Simulation summary

Mo2VN3 in Amm2 / DFT (PBEsol) / phonon-limited resistivity at 300 K: 16.8 μΩ cm
Lu4CNO2 in I4/mmm / r2SCAN meta-GGA / phonon-limited resistivity at 300 K: 17.7 μΩ cm
ordered TaW0.5Mo0.5 in P4/mmm / r2SCAN meta-GGA / phonon-limited resistivity at 300 K: 6.4 μΩ cm
ZrPd3 in I4/mmm / r2SCAN meta-GGA / phonon-limited resistivity at 300 K: 9.7 μΩ cm
Lu2InS in R-3m / DFT (PBEsol) / phonon-limited resistivity at 300 K: 24.8 μΩ cm
YTiB4 in Immm / r2SCAN meta-GGA / phonon-limited resistivity at 300 K: 12.1 μΩ cm
LaAgGa2Al in I-4m2 / DFT (PBEsol) / phonon-limited resistivity at 300 K: 18.2 μΩ cm
Ti2Ru3RhAl2 in I-4m2 / DFT (PBEsol) / phonon-limited resistivity at 300 K: 17.3 μΩ cm
MgNiP in I4/mmm / r2SCAN meta-GGA / phonon-limited resistivity at 300 K: 11.0 μΩ cm
Ti3ZnAl3Si2 in P-62m / r2SCAN meta-GGA (remark: doubtful) / phonon-limited resistivity at 300 K: 125.5 μΩ cm
Sr2PdZnN in P4/mmm / r2SCAN meta-GGA / phonon-limited resistivity at 300 K: 38.3 μΩ cm
ordered HfTa0.5Nb0.5C2 in P2/m, on the lattice of Ti2TaNbC4 / r2SCAN meta-GGA / phonon-limited resistivity at 300 K: 12.4 μΩ cm